When the Li₂Ta₅Ru₃Ir₃Al₂Sn₃(010) surface [#5] is calculated with r2SCAN (remark: may be polar), the surface energy σ is 2.44 J/m^2. We ran r2SCAN on the Mg₄AgP₃(132) surface [#44] and found that its surface energy σ is 0.67 J/m^2. We ran r2SCAN on the NbNi₆Be(100) surface [#221] and found that its surface energy σ is 2.52 J/m^2. We ran r2SCAN on the CaTaAsO₆(310) surface [#33] and found that its surface energy σ is 0.93 J/m^2. When the Li₂BiSbS₄(105) surface [#31] is calculated with r2SCAN+D4, the surface energy σ is 0.41 J/m^2. When the (001) surface of BeS [P21] is calculated with r2SCAN, the surface energy σ is 0.65 J/m^2. When the (100) surface of Na7EuBe8SiO4(AsO4)7 [P1] is calculated with r2SCAN (remark: may be polar), the surface energy σ is 0.72 J/m^2. We ran r2SCAN+rVV10 on the CdZn₂Sn₃N₆(210) surface [#33] (remark: may be polar) and found that its surface energy σ is 1.74 J/m^2. We ran r2SCAN on the MgNiIr₅CdB₂(110) surface [#136] and found that its surface energy σ is 1.99 J/m^2. We ran r2SCAN on the (110) surface of ZrTa2N [P4/nmm] and found that its surface energy σ is 2.22 J/m^2. We ran r2SCAN on the MnAl₇Nb₈O₃₁F(001) surface [#6] (remark: may be polar) and found that its surface energy σ is 0.92 J/m^2. We ran r2SCAN on the RbHf₂N₃(101) surface [#139] and found that its surface energy σ is 1.18 J/m^2. When the ZnCoP₂S₆(010) surface [#4] is calculated with r2SCAN+rVV10, the surface energy σ is 0.15 J/m^2. When the (01-18) surface of AgTcO3 [R-3c] is calculated with r2SCAN, the surface energy σ is 0.67 J/m^2. We ran r2SCAN on the (100) surface of Pd7Se4 [P21212] and found that its surface energy σ is 0.92 J/m^2. We ran r2SCAN on the Li₈BaPt₄(211) surface [#139] and found that its surface energy σ is 0.79 J/m^2.